When a surface Ge atom (bonded to H and 2 Ge, and to C of the adsorbate; 1.4 Å below the adsorbate-free surface's top heavy atom) beside reacted acetic acid (inserted into a surface Ge-Si bond) on Si$_{0.5}$Ge$_{0.5}$(100) slab with one Si-bound OH and one Ge-bound H per dimer, alternating between the two sides of the row (coverage 0.82 per nm²) is calculated with r2SCAN ΔSCF on r2SCAN+rVV10 geometries (remark: one random arrangement of the alloy; a 3p hole stands in for the 3d one; other products may be lower), the core-level Ge 3d5/2 binding energy (from the vacuum level of the adsorbate-free surface, calibrated to one measured line) is 33.86 eV, the core-level Ge 3d5/2 binding-energy shift (relative to the substrate's own line) is 0.54 eV, the initial-state part of the Ge 3d5/2 shift (relative to the substrate's own line) is 0.22 eV and the final-state (screening) part of the Ge 3d5/2 shift (relative to the substrate's own line) is 0.32 eV. When a surface Ge atom (bonded to 4 Ge, and to Hf of the adsorbate; 1.7 Å below the adsorbate-free surface's top heavy atom) beside the adsorbed product of the step Hf(NMe2)4 → Hf(NMe2)3* + NMe2* on unpassivated germanium (100) in the p(2×2) tilted-dimer structure (coverage 0.78 per nm²) is calculated with PBEsol ΔSCF on r2SCAN+rVV10 geometries (remark: its lab check passed, but had no case like this; a 3p hole stands in for the 3d one; the product may have lower forms), the core-level Ge 3d5/2 binding energy (from the vacuum level of the adsorbate-free surface, calibrated to one measured line) is 33.74 eV and the core-level Ge 3d5/2 binding-energy shift (relative to the substrate's own line) is -0.08 eV.